GaAs (110) surface, bare before adsorption, with 4.4 × 10¹⁴ F atoms/cm² adsorbed, 1.35 nm² surface cell; HSE06//r²SCAN+rVV10 (remark: a rebuilt layer, which a real surface needn't reach; r2SCAN+rVV10 missed its lab check on level shifts); highest occupied energy level in the top half of the slab with respect to vacuum -6.33 eV; CBM of the slab's upper half vs. vacuum -4.51 eV
diamond(100)-(2×1), with one H on each dimer atom, after replacing 15.8 H per nm² by F, 1.01 nm² cell; HSE06//r²SCAN+rVV10 (remark: r2SCAN+rVV10 missed its lab check on level shifts); highest occupied energy level in the top half of the slab with respect to vacuum -9.03 eV
initially unpassivated silicon (111), 2×2 adatom model with rest atoms, after adsorbing 15.6 chlorine atoms per nm², 1.53 nm² surface cell; r²SCAN+rVV10 (remark: a rebuilt layer, which a real surface needn't reach; this method missed its lab check on level shifts); highest occupied energy level in the top half of the slab with respect to vacuum -6.27 eV; CBM of the slab's upper half vs. vacuum -4.85 eV
InP (110) surface, bare before adsorption, with 16.3 × 10¹⁴ Br atoms/cm² adsorbed, 1.47 nm² surface cell; HSE06//r²SCAN+rVV10 (remark: a lower structure may exist; a rebuilt layer, which a real surface needn't reach; r2SCAN+rVV10 missed its lab check on level shifts); highest occupied energy level in the top half of the slab with respect to vacuum -6.80 eV; CBM of the slab's upper half vs. vacuum -5.22 eV
(10-10) surface of GaN, capped with one NH2 per top-layer Ga and one H per top-layer N, in which 1.0 NH2 per nm² have been replaced by Br, 0.99 nm² surface cell; r²SCAN+rVV10; highest occupied energy level in the top half of the slab with respect to vacuum -5.70 eV; CBM of the slab's upper half vs. vacuum -2.92 eV
Ge(110) terminated with 1 ML H (one per top Ge atom) and carrying an extra 4.4 H/nm², 1.36 nm² surface cell; r²SCAN+rVV10 (remark: a rebuilt layer, which a real surface needn't reach; this method missed its lab check on level shifts); highest occupied energy level in the top half of the slab with respect to vacuum -4.49 eV; CBM of the slab's upper half vs. vacuum -3.36 eV
initially bare hexagonal La2O3(0001), after replacing 3.3 O per nm² by 2 Cl each, 1.20 nm² cell; HSE06//r²SCAN+rVV10 (remark: a rebuilt layer, which a real surface needn't reach); highest occupied energy level in the top half of the slab with respect to vacuum -8.09 eV; CBM of the slab's upper half vs. vacuum -3.25 eV
initially bare m-WO3(001) at an oxygen replacement density of 3.7 nm⁻², with 2 Cl taking the place of each O, 1.08 nm² surface cell; r²SCAN+rVV10; highest occupied energy level in the top half of the slab with respect to vacuum -8.10 eV; CBM of the slab's upper half vs. vacuum -6.53 eV
hydroxylated monoclinic ZrO2(001), with 7.5 bridging OH per nm², after replacing 7.5 OH per nm² by Cl, 1.07 nm² cell; HSE06//r²SCAN+rVV10; highest occupied energy level in the top half of the slab with respect to vacuum -8.35 eV; CBM of the slab's upper half vs. vacuum -3.49 eV
initially bare tetragonal SrTiO3(001), SrO-ended, after replacing 7.4 O per nm² by S, 1.21 nm² surface cell; r²SCAN+rVV10 (remark: a rebuilt layer, which a real surface needn't reach); highest occupied energy level in the top half of the slab with respect to vacuum -5.23 eV; CBM of the slab's upper half vs. vacuum -3.92 eV
initially bare monoclinic HfO2(-111), after adsorbing 3.1 HCl per nm², 1.31 nm² cell; HSE06//r²SCAN+rVV10 (remark: a rebuilt layer, which a real surface needn't reach); highest occupied energy level in the top half of the slab with respect to vacuum -8.02 eV; CBM of the slab's upper half vs. vacuum -2.23 eV
restructured clean β-Si3N4(0001) after N-to-Br exchange of 2.0 N nm⁻² at 3 Br per N removed, 1.50 nm² surface cell; HSE06//r²SCAN+rVV10 (remark: a rebuilt layer, which a real surface needn't reach); highest occupied energy level in the top half of the slab with respect to vacuum -7.58 eV; CBM of the slab's upper half vs. vacuum -1.83 eV
anatase TiO2(101) fluorinated to 5.2 terminal and 5.2 bridging F per nm², following replacement of 1.7 O per nm² with 2 F apiece, 1.16 nm² surface cell; HSE06//r²SCAN+rVV10 (remark: a rebuilt layer, which a real surface needn't reach); highest occupied energy level in the top half of the slab with respect to vacuum -10.55 eV; CBM of the slab's upper half vs. vacuum -6.62 eV
initially bare α-quartz SiO2(0001), closed by siloxane bridges, after replacing 7.0 O per nm² by S, 1.44 nm² cell; HSE06//r²SCAN+rVV10; highest occupied energy level in the top half of the slab with respect to vacuum -7.08 eV; CBM of the slab's upper half vs. vacuum -2.28 eV
initially bare 4H-SiC(11-20), after adsorbing 29.8 H per nm², 1.07 nm² cell; r²SCAN+rVV10 (remark: a rebuilt layer, which a real surface needn't reach; this method missed its lab check on level shifts); highest occupied energy level in the top half of the slab with respect to vacuum -5.84 eV; CBM of the slab's upper half vs. vacuum -2.32 eV
OH-terminated a-Al2O3 with 3.6 HF/nm² adsorbed (rearranged structure), 1.11 nm² surface cell; r²SCAN+rVV10 (remark: a rebuilt layer, which a real surface needn't reach; one patch of a glass that a learned potential made); highest occupied energy level in the top half of the slab with respect to vacuum -7.18 eV; CBM of the slab's upper half vs. vacuum -2.37 eV
initially clean MgO(100) with 5.7 nm⁻² O exchanged for S, 1.41 nm² surface cell; HSE06//r²SCAN+rVV10 (remark: a rebuilt layer, which a real surface needn't reach); highest occupied energy level in the top half of the slab with respect to vacuum -6.74 eV; CBM of the slab's upper half vs. vacuum -2.24 eV